Simulation summary

formula & space group & method & K$_0$ [GPa] \\
\hline
As2 Fe1 Y6 & #189 & DFT-LDA & 75 \\
RbIrBiO6 & P312 & MACE-MPA-0 (machine-learned potential) & 28 \\
In6NP4As & P3m1 & MACE-MPA-0 (machine-learned potential) & 65 \\
Rb2Li2ZrS4 & P1 & MACE-MPA-0 (machine-learned potential) & 16 \\